Computed values

Formula; Space group; Theory; Result
Mn3RuPt12; P4/mmm; DFT (r2SCAN); μ_Ru 2.15 μ_B
CoHf2Sc; Cmcm; DFT (r2SCAN); "μ_Sc 0.10 μ_B; μ_Co 0.07 μ_B"
BaCa2Al; P4mm; DFT (r2SCAN); "μ_Ba 0.03 μ_B; μ_Al -0.03 μ_B"
PuAgCsCl6; P-31c; r²SCAN+rVV10; μ_Pu 3.88 μ_B